DFT results

Compound, Theory, Remark, "E_form (neutral, W-rich, hcp Hf reservoir) [eV]", "E_form (neutral, S-rich, hcp Hf reservoir) [eV]"
hafnium atom replacing sulfur in a free-standing 2H-WS₂ monolayer, HSE06, "a lower bound, as the guest's own compounds aren't counted; not checked against measurements", 1.93, 3.30